First-principles data

[ωB97M-V/C-PCM//B3LYP-D4] the aqueous cleavage of the Si-Si bond of Si(SiH3)(OH)2-SiH3 (a cluster model of silicon) by OH⁻, no further explicit waters, etchant at 1 mol/L, associative path (remark: this method missed its lab check; the change with temperature is unreliable; with so few waters the barrier may be far off): log10 of the Eyring rate per bond in s⁻¹ (80 °C, 1 mol/L of etchant) = 5.6
[r2SCAN+rVV10] Al monomer on Nb(100): distance to the nearest Nb atom (at the easiest hop's saddle) = 2.59 Å, height above the clean surface's outermost atom (at the easiest hop's saddle) = 1.49 Å, Bader charge (at the easiest hop's saddle) = 0.10 e, magnitude of its Hirshfeld spin moment (at the easiest hop's saddle) = 0.00 μB
[rev-vdW-DF2] CH3CH2I* → CH3CHI* + H* on Mo(110) precovered with 10.7 CO/nm², A = 1.12 nm² (remark: this method missed its lab check on clean surfaces' barriers): activation barrier from the adsorbed reactant = 1.52 eV, energy of the transition state relative to the gas-phase reactant = 1.08 eV
[PBEsol ΔSCF on r2SCAN+rVV10 geometries] ZrO2(-111) (monoclinic, clean surface), Si atom (bonded to H and 3 C) of intact adsorbed SiHMe3, at a coverage of 0.75/nm² (remark: its lab check passed, but had no case like this; at best metastable, as a reacted form is lower): core-level Si 2p3/2 binding energy (from the vacuum level of the adsorbate-free surface, calibrated to one measured line) = 105.85 eV
[DFT-r2SCAN] diffusion of H along the Mo(110)–β-Si3N4(0001) coincidence boundary, coincidence-site match of 15:2 surface cells, θ = 19.5°, Si3N4 strain 3.6%, 1.5% (remark: this method missed its lab check; an idealized interface): energy of the substitutional H above the most stable state of H there = 1.12 eV, energy of the interstitial H above the most stable state of H there = 0.00 eV
[r2SCAN+rVV10] (111) surface of germanium with every outermost atom terminated by a single hydrogen atom, etch step (*Ge)GeCl3 + Cl2(g) → *GeCl + GeCl4(g) (Cl2 breaking the last Ge-Ge back bond; once the site has reacted with 2 HCl), in-plane cell area of 1.25 nm² (remark: may include the relief of strain in an etched pit): change in the cell's outward dipole (after the step, with any gaseous product gone, from the surface before the step) = 0.32 e Å
[DFT-HSE06] diamond cubic Si [Fd-3m, No. 227], B–Te complex (B_{Si}–Te_{Si}), charge 0, spin 1/2, about Cs symmetry, nucleus: Si with 4 Si at 2.36 Å, 8.13 Å from the atom with the most spin (remark: the cell is far too small for this state; sensitive to the k-mesh; the isotropic part lacks core polarization): principal ²⁹Si hyperfine value (smallest in size) = -18.2 MHz, principal ²⁹Si hyperfine value (middle in size) = -18.4 MHz, principal ²⁹Si hyperfine value (largest in size) = -18.9 MHz
[r2SCAN+rVV10] cristobalite-like GeSe2 [I-42d], La on Ge's site: displacement of the La atom from the lattice site (charge +1) = 2.46 Å
[harmonic transition-state theory on rev-vdW-DF2] the reaction SiHSiH* → 2 SiH* on Rh(100) (remark: this method missed its lab check on barriers): log10 of the backward rate constant in s⁻¹ (300 °C, per site at unit coverages) = 2.6
[ωB97M-V/SMD//B3LYP-D4] first intermediate (IM1) in the aqueous reaction of the HF2⁻ ion with Si(NH2)2(OH)-NHSiH3 (silicon nitride cluster model, Si-N cleavage), 1 further explicit water, etchant at 1 mol/L, associative path; at this point: adduct: Si-N Wiberg bond order (bond to the leaving group) = 0.75, intrinsic atomic orbital charge on the central Si = 1.80 e, intrinsic atomic orbital charge on the leaving N = -1.19 e, Si-F Wiberg bond order (new bond) = 0.47
[DFT-HSE06] rhombohedral BaTiO3 [R3m], Fe on Ti's site, with the pure elements as reservoirs (remark: not converged with the cell's size; a hybrid suits this metal reservoir poorly; not checked against measurements): formation energy with Fermi level at valence band top (charge +3) = 4.47 eV
[transition-state theory with Eckart tunneling on PBE0-D3(BJ)//ωB97X-D3(BJ)] gas-phase reaction of Ti(CH3)Cl3 with (CH3)2NNH2 to form Ti(CH3N(CH3)NH)Cl3 by proton transfer and CH4 elimination (remark: the same calculation in ωB97M-V missed its lab check on rates): log10 of the rate constant in cm³ molecule⁻¹ s⁻¹ (100 °C, high-pressure limit) = -19.6, log10 of the rate constant in cm³ molecule⁻¹ s⁻¹ (200 °C, high-pressure limit) = -18.9, log10 of the rate constant in cm³ molecule⁻¹ s⁻¹ (300 °C, high-pressure limit) = -18.4, log10 of the rate constant in cm³ molecule⁻¹ s⁻¹ (400 °C, high-pressure limit) = -18.0